DFT results

Within DFT (r2SCAN), Ti2Co2NiCuZnIn (space group P4/nmm) is found to have a calculated density of 8.01 g/cm^3, a decomposition energy (negative if stable) of 13 meV/atom, a cohesive energy Ec of 4.20 eV atom⁻¹ and an electronic density of states at the Fermi level N(EF) of 0.47 per eV per atom.

the barium lanthanum copper arsenide Ba3LaCuAs4 (space group Pmn21) (non-spin-polarized) was studied in DFT (r2SCAN), where its calculated density equals 5.33 g/cm^3 and its cohesive energy Ec equals 4.02 eV atom⁻¹.